Simulation summary

Calculations on 4L GaS (AbbA/CaaC/AbbA/BccB) (sites lettered from the bottom, anions in capitals) with optB86b-vdW (remark: not checked against measurements; this method probably binds layers somewhat too strongly) yield an interlayer binding energy (per interface) of 19.26 meV/Å².
Calculations on the reaction SiH2Cl2(g) → SiHCl2* + H* (dissociative adsorption) at two top atoms that face each other across a trough (bare Si and bare Si) on H/Si(110) surface, H-covered everywhere but the reaction site (1.25 nm² cell) with RPBE//r2SCAN+rVV10 (remark: not checked against measurements) yield an adsorption energy before reaction (negative if bound) of 0.22 eV and a reaction energy (from the separated reactants to the product) of -1.66 eV.
Calculations on interstitial Ir in amorphous TiSi$_2$O$_6$ (Fermi level at mid-gap) with r²SCAN (remark: not checked against measurements; a learned potential made the glass) yield a most stable charge state of 1 e.
With r2SCAN+rVV10, we obtain for an I atom (in BI; bonded to B) of reacted BI3 (split into BI (on Cu) and 2 × I (on Cu)) on bare Cu(111) (coverage 1.14 per nm²) (remark: other products may be lower) a bond length I-B of 2.10 Å and a height above the adsorbate-free surface's top heavy atom of 3.5 Å.